Calculated properties

optB88-vdW//rev-vdW-DF2 predicts that the reaction Ru(C2H5)Cp(CO)2* → Ru(cyclo[CCHCHCHCH])(C2H5)(CO)2* + H* on Ru(10-15) precovered with 8.9 O per nm² (surface cell area 1.69 nm²) (remark: the same calculation in rev-vdW-DF2 missed its lab check on clean surfaces' barriers; the layer has a lower arrangement that the search missed; the layer rearranges into a higher form than its reference, and a lower one may exist; the search may have missed a lower arrangement of the layer; it binds differently on the clean surface) has a change in apparent activation energy relative to the clean surface, both measured from the gas phase of 1.68 eV.